Computed values

With DD-RSH-CAM, we obtain for Si at an interstitial site (Si_i) in ferroelectric orthorhombic hafnium oxide (remark: a lower state may be missing; this method missed its lab check) an E(+4/+2) - E_VBM of 4.65 eV, an E_CBM - E(+4/+2) of 2.45 eV, an E(+2/0) - E_VBM of 5.30 eV, an E_CBM - E(+2/0) of 1.80 eV, an E(0/-2) - E_VBM of 5.67 eV and an E_CBM - E(0/-2) of 1.43 eV.

With r2SCAN with HSE06 band edges, we obtain for substitutional C on the O site (C_O) in wurtzite beryllium oxide (remark: the host's gap may be too narrow) an E(+1/0) - E_VBM of 3.13 eV, an E_CBM - E(+1/0) of 6.44 eV, an E(0/-1) - E_VBM of 4.36 eV, an E_CBM - E(0/-1) of 5.20 eV, an E(-1/-2) - E_VBM of 5.15 eV and an E_CBM - E(-1/-2) of 4.41 eV.

With r2SCAN, we obtain for substitutional As on the O site (As_O) in beta-gallium oxide (charge-state-specific ground-state geometry) (remark: its two charges lie on unlike sites or axes; not checked against measurements) an E(+1/-1) - E_VBM of 2.17 eV, a linear pressure coefficient of ε(+1/-1) − E_VBM of 4 meV/GPa and a pressure coefficient of EC − ε(+1/-1) of 41 meV/GPa.

With r2SCAN, we obtain for substitutional S on the O site (S_O) in monoclinic zirconia (No. 14) (3-fold Zr-coordinated O site, mean distance 2.09 Å, total magnetic moment 0 μB for q = +6 and 1 μB for q = +5, metastable configuration for q = +6) (remark: it has rearranged away from the named sites; one charge is never the lowest (negative U); an unsure charge correction; this method missed its lab check) an E(+6/+5) - E_VBM of 1.14 eV and an E_CBM - E(+6/+5) of 3.01 eV.

Calculations on Si-rich a-SiN:H (13% H) containing one added In atom (most stable site in each amorphous cell, cell-averaged) with PBEsol on r2SCAN geometries (remark: not checked against measurements; the glass is a bond-switching model; a charge between them is left out, as it didn't stay on the guest; inside a band) yield an E(+3/+1) - E_VBM of -0.50 eV.

Calculations on substitutional N on the O site (N_O) in tetragonal lead titanate (No. 99) (at the 2c position, 2 × Ti at ⟨d⟩ = 1.97 Å) with DD-RSH-CAM (remark: this method missed its lab check) yield an E(+3/+2) - E_VBM of 0.64 eV, an E_CBM - E(+3/+2) of 3.24 eV, an E(+2/-1) - E_VBM of 1.13 eV and an E_CBM - E(+2/-1) of 2.75 eV.

With HSE06, we obtain for Co on Mo's site in free-standing monolayer 2H-MoS2 (remark: such values missed their lab check) an E(0/-1) - E_VBM of 1.38 eV, an E_CBM - E(0/-1) of 0.85 eV, a charge-state transition energy E(0/-1) on the absolute vacuum scale of -5.00 eV, an E(-1/-2) - E_VBM of 2.32 eV, an E_CBM - E(-1/-2) of -0.10 eV and a charge-state transition energy E(-1/-2) on the absolute vacuum scale of -4.06 eV.

Calculations on interstitial Si (Si_i) in β-silicon nitride (M_tot = 1 μ_B at q = -1, M_tot = 0 μ_B at q = -2) with r2SCAN (remark: this method missed its lab check) yield an E(-1/-2) - E_VBM of 3.93 eV and an E_CBM - E(-1/-2) of 1.06 eV.